DFT results

interstitial C at the asymmetric 53° grain boundary (12 -10 -2 3)/(-4 -6 10 13) in hcp Ru, site 37 of 123, sorted from most to least stable with an ML potential, 0.77 solute atoms nm⁻² by RPBE (remark: not checked against measurements) -> impurity segregation energy from the most stable site in the ruthenium bulk (negative if the impurity is bound) -0.64 eV
transition state 2 of the aqueous-phase Hf(OH)3-OHf(OH)3 + HCl reaction (Hf–O scission, cluster model of HfO2), 3 further explicit waters, etchant at 1 mol/L, its parts already together, a path on which the metal first binds the new group; at this point: Hf-O breaks by B3LYP-D4/C-PCM -> Hf–O(leaving group) distance 3.045 Å, magnitude of the imaginary frequency ν‡ 95 cm-1
gas-phase dissociative ionization e⁻ + AlCl2(dmp) → AlCl(dmp)⁺ + Cl + 2 e⁻, dmp: 3-dimethylaminopropyl by PBE0-D3(BJ)//ωB97X-D3(BJ) (remark: not checked against measurements) -> thermochemical threshold at 0 K 10.61 eV
Ag at the Σ11 (113)[1-10] symmetric tilt grain boundary in fcc Cu, substituting on the most open Cu site, one solute atom per 0.85 nm² by r²SCAN (remark: this method missed its lab check) -> energy change on moving the solute from a substitutional site in bulk Cu to the segregation site -0.25 eV